DFT results

With r2SCAN+rVV10, we obtain for F-adsorbed Ir(111) (θ = 15.7 F/nm², initially adsorbate-free surface) (lateral cell area of 0.76 nm²) (remark: from a provisional projection) an avg. ICOHP (Ir–Ir back bonds, intact), before modification, surface Ir binding 1 added F of -1.53 eV and a ⟨ICOHP⟩ of intact Ir–Ir backbonds, after modification, surface Ir with 1 added F of -1.46 eV.